According to a dielectric-dependent hybrid with spin–orbit coupling, BaSnO3/LaSc0.5In0.5O3 on LaSc0.5In0.5O3(001) (remark: this method failed a lab check: barrier for electrons) has an electron barrier from the first layer into the second of 3.713 eV.
According to HSE06 with spin–orbit coupling, In0.875Ga0.125As/InAs0.375P0.625 on AlAs0.4375Sb0.5625(001) has an electron barrier from the first layer into the second of 0.288 eV, a hole barrier from the first layer into the second of 0.296 eV, a calculated first layer's gap of 0.359 eV and a calculated second layer's gap of 0.943 eV.
According to a dielectric-dependent hybrid with spin–orbit coupling, a SrZr₀.₂₅Ti₀.₇₅O₃/LaAl₀.₇₅Y₀.₂₅O₃ heterostructure on SrTiO₃(001) (remark: this method failed a lab check: barrier for electrons) has an electron barrier from the first layer into the second of 2.740 eV.
According to a dielectric-dependent hybrid with spin–orbit coupling, a Ca₀.₅Pb₀.₅Hf₀.₅Ti₀.₅O₃/strontium stannate heterostructure on KTaO₃(001) (remark: this method failed a lab check: barrier for electrons) has an electron barrier from the first layer into the second of -0.598 eV.